[HSE06+D3] C₂INO in P1̄, at the lattice parameters of C₂BrNO: min. optical phonon freq. at Γ (imag. as negative) = 33.91 cm^-1